First-principles data

## BaCuMnSe3 (space group Cmcm)
optB88-vdW results
remark: doubtful: it includes the strain energy of another functional's geometry
formation energy: -1.0 eV per atom

## Zr10Ga6C (space group P-31m), neutral B in an interstitial position, 34-atom cell
r2SCAN+SOC results
density of states within about 0.4 eV of the Fermi level: 0.712 states/eV per atom

## HfSi2 (space group C2/c), substitutional Ca impurity at the Hf site, 1 in 10
PBEsol results
substitution energy: 1.5 eV

## Ca2Pd4AlGe3 (space group P-4m2), substitutional Pb impurity at the Al site, 1 in 4
PBEsol results
substitution energy: 1.2 eV

## GdAl2Si2 (space group P-3m1)
r2SCAN results
density of states within about 0.4 eV of the Fermi level: 0.310 states/eV per atom
spin polarisation near the Fermi level: 1.47 %
largest spin moment on one atom: 6.847 μB

## Zr3Ti2Pt3 (space group P6_3/mcm), neutral Ti self-interstitial, 32-atom cell, from the pure elements
HSE06 results
remark: doubtful: it includes the strain energy of another functional's geometry
formation energy: 2.9 eV

## Y2Pt2Pd4B (space group I4/mmm)
rev-vdW-DF2 results
density of states within about 0.4 eV of the Fermi level: 0.366 states/eV per atom

## Co2Al2Ge (space group P-3m1)
r2SCAN results
density of states within about 0.4 eV of the Fermi level: 0.591 states/eV per atom

## Sr2SnO4 (space group P4_2/ncm), substitutional Cr impurity at the Sn site, 1 in 4
vdW-DF2 results
net spin moment of the cell: 2.001 μB
largest spin moment on one atom: 1.882 μB

## Cd2HgTe3 (space group Imm2), (010) surface, 13.8 Å film
HSE06 results
surface energy: 0.2 J/m²

## MgIr4 (space group I4/m), (110) surface, 12.9 Å film
HSEsol results
calculated band gap: 0.0 eV

## AgCu3In4Te8 (space group P1)
r2SCAN results
lattice constant a: 6.291 Å
lattice constant b: 7.717 Å
lattice constant c: 11.78 Å